revTPSS predicts that ordered GeTe0.5S1.5 (No. 5) (uniaxial [010] strain of +1%) (remark: doubtful) has a hole effective mass (harmonic mean over directions) of 0.738 m₀.
r²SCAN gives SrGeF (R-3m) a hole effective mass (harmonic mean over directions) of 0.870 m₀, a Hill shear modulus of 38.42 GPa, a VRH Young's modulus of 95.43 GPa, a Poisson's ratio from the Hill-averaged bulk and shear moduli of 0.242 and a longitudinal sound velocity v_l (polycrystalline) of 4.874 km/s.
GGA-PBEsol gives MgAl2SnO6 (No. 146) a hole effective mass (harmonic mean over directions) of 1.755 m₀.
HLE16 gives brannerite-type ZnV2O6 (C2/m) a hole effective mass (harmonic mean over directions) of 1.692 m₀.
GLLB-SC gives GeSi5 (No. 164) (uniaxial [0001] strain of +1%) a hole effective mass (harmonic mean over directions) of 0.206 m₀.
PBEsol+U gives TlNiAlF6 (No. 149) ((0001) in-plane biaxial strain of +1.2%) a hole effective mass (harmonic mean over directions) of 1.300 m₀, a max. atomic spin moment m_s of 1.784 Bohr magnetons, a strain energy per atom of 1.576 meV atom⁻¹ and an average in-plane stress (σ_xx + σ_yy)/2 (tensile > 0) of 1.282 GPa.
GGA-PBEsol predicts that ZnS (No. 156) ((10-10) in-plane biaxial strain of -1%) has a hole effective mass (harmonic mean over directions) of 0.388 m₀, a strain energy per atom of 1.975 meV atom⁻¹ and an average in-plane stress (σ_xx + σ_yy)/2 (tensile > 0) of -1.415 GPa. Measurements on unstrained ZnS (phase not stated) find a hole mass of 0.57 m_e (weighted average).
r²SCAN predicts that GaAl6P4As3 (No. 160) has a hole effective mass (harmonic mean over directions) of 0.362 m₀.
HLE16 gives ordered Cs1.5Na0.5S (No. 115) a hole effective mass (harmonic mean over directions) of 3.466 m₀.
GGA-PBEsol predicts that NaLiMgZrSe4 (P2/m) (-1.5% uniaxial strain along [100]) has a hole effective mass (harmonic mean over directions) of 0.397 m₀, a strain energy per atom of 1.221 meV atom⁻¹ and a uniaxial stress (+ tensile, − compressive) of -1.194 GPa.
r²SCAN predicts that Sr2Bi2O2Se3 (No. 12) ((001) in-plane biaxial strain of -1.5%) has a hole effective mass (harmonic mean over directions) of 0.422 m₀, a strain energy per atom of 3.713 meV atom⁻¹ and an average in-plane stress (σ_xx + σ_yy)/2 (tensile > 0) of -1.540 GPa.
r2SCAN+D3(BJ) gives HfZr2Se6 (No. 163) ((0001) in-plane biaxial strain of +2%) a hole effective mass (harmonic mean over directions) of 0.548 m₀, a strain energy per atom of 8.430 meV atom⁻¹ and an average in-plane stress (σ_xx + σ_yy)/2 (tensile > 0) of 2.632 GPa.
r²SCAN gives CdZnGeSe4 (I-4) (remark: doubtful) a hole effective mass (harmonic mean over directions) of 0.349 m₀.
r²SCAN gives Ba2AlTaO6 (No. 225) (remark: doubtful) a hole effective mass (harmonic mean over directions) of 1.215 m₀.
r²SCAN gives ordered CdHf0.5Ti0.5O3 (No. 146) (uniaxial ε_[0001] = +3%, ε_⊥ = 0) (remark: doubtful) a hole effective mass (harmonic mean over directions) of 1.757 m₀.
DFT-LDA predicts that HfPoSe4 (No. 10) (remark: doubtful) has a hole effective mass (harmonic mean over directions) of 0.393 m₀.